DFT results

crystal  case  theory  remark  result
wurtzite GaN with 33.3% Y on the cation sublattice  (0001) film, -3% biaxial strain, Ga₃₂Y₁₆N₄₈ SQS cell, homogeneous polarization switching via the h-BN-like structure  HSE06 on r²SCAN+rVV10 geometries  -  computed band gap (at the transition state) 2.40 eV
polar orthorhombic (Pca21) ZrO2 with Sm on 6.25% of the cation sites and compensating vacancies on 1.56% of the O sites  stress-free, one quasi-random Zr30Sm2O63 cell, uniform polarization reversal with the polar and spacer layers swapping roles  HSE06 on r²SCAN+rVV10 geometries  4f levels left out  computed band gap (at the transition state) 5.04 eV
ZnO:Ca (8.33 cat%), layered hexagonal structure with the layers fixed flat  σ = 0, single SQS configuration, Zn₄₄Ca₄O₄₈  r2SCAN  the same calculation in HSE06 missed its lab check  computed band gap (counting any defect levels) 1.60 eV
AlN:Gd (33.3 cat%), layered hexagonal structure with the layers fixed flat  σ = 0, single SQS configuration, Al₃₂Gd₁₆N₄₈  LDA  the same calculation in HSE06 missed its lab check; 4f levels left out  computed band gap (counting any defect levels) 1.19 eV
Ti-doped t-HfO₂ (P42/nmc, 6.25% Ti on cation sites)  +1% biaxial strain relative to the polar phase's (111) plane, lowest-energy orientation for this phase, one Hf₃₀Ti₂O₆₄ SQS cell  HSE06 on r²SCAN+rVV10 geometries  not checked against measurements; the tetragonal cell is distorted, and is tetragonal only on average  computed band gap (counting any defect levels) 5.10 eV
wurtzite-structure GaN containing 4.17 at.% strontium and 4.17 at.% hafnium relative to total cations  σ = 0, single SQS configuration, Ga₄₄Sr₂Hf₂N₄₈  HSE06  this method missed its lab check  computed band gap (counting any defect levels) 2.87 eV
vacancy-compensated antipolar Pbca-ZrO₂ (6.25 cation% La, 3.12 cation% Si, 1.56% of O sites vacant)  σ = 0, single SQS configuration, Zr₂₉La₂SiO₆₃  HSE06 on r²SCAN+rVV10 geometries  not checked against measurements  computed band gap (counting any defect levels) 5.24 eV
rutile-type TiO₂–SnO₂ superlattice with (100) interfaces  1 and 1 cation planes in turn, stress-free, space group Cmm2  HSE06 on r²SCAN+rVV10 geometries  not checked against measurements  computed band gap 3.59 eV